{"compound": "SiO2 (amorphous, 1.4 free OH/nm²)", "system": "one impact of a neutral 5 eV Cl atom, incident along the normal, aimed at a point 0.1 Å from the highest Si atom, on a line that passes 1.28 Å from O at the top and 1.96 Å from H 0.1 Å above the top, slab at 0 K, at the moment of the greatest force on the projectile", "method": "RPBE on r2SCAN geometries", "remark": "not checked against measurements; one trajectory, not a mean; a learned potential made the glass", "potential energy (relative to the slab at rest and the projectile far away) [eV]": 2.88}
{"compound": "wurtzite AlN with Mg on 8.33% of the cation sites and Si on 8.33% of the cation sites", "system": "(0001) film at +2% biaxial strain, one quasi-random Al40Mg4Si4N48 cell, lowest unconstrained path found for polarization reversal in 48 formula units", "method": "HSE06 on r2SCAN+rVV10 geometries", "remark": "not checked against measurements", "switching barrier [meV per formula unit]": 73.6}
{"compound": "Si3H8* → SiH3SiH2* + SiH3* on Mo3Si(110) with Si termination and a N(CH3)2 precoverage of 3.7 per nm²", "system": "slab cell with a surface area of 1.35 nm²", "method": "harmonic transition-state theory on r2SCAN+rVV10//rev-vdW-DF2", "remark": "the same calculation in rev-vdW-DF2 missed its lab check on clean surfaces' barriers; the layer rearranges into a higher form than its reference, and a lower one may exist; an adsorbate has partly split; the search may have missed a lower arrangement of the layer", "log10 of the forward rate constant in s⁻¹ (200 °C)": 8.8, "log10 of the forward rate constant in s⁻¹ (300 °C)": 9.5, "log10 of the forward rate constant in s⁻¹ (400 °C)": 10.0, "log10 of the backward rate constant in s⁻¹ (300 °C, per site at unit coverages)": 2.5}
{"compound": "amorphous In-Ga-Zn-O (In:Ga:Zn = 1:2:1)", "system": "O atom (bonded to 2 Ga and 1 Zn; 2.42 Å from the defect) at interstitial H (charge -1; as a hydroxyl; nearest metals Zn at 2.3 Å, Zn at 2.4 Å, Ga at 2.6 Å, Zn at 2.8 Å and Ga at 3.1 Å)", "method": "DFT-r2SCAN", "remark": "not checked against measurements; a learned potential made the glass; metals trap two of the electrons, and in HSE06 such forms are almost never as stable as charge +1; without the cell's charged background, about 0.2 eV higher per unit of positive charge; with the core hole its sign may differ", "initial-state O 1s binding-energy shift (relative to its element's mean in the defect-free film) [eV]": -0.25, "initial-state O 1s binding-energy shift (relative to the same atom without the defect) [eV]": -0.31}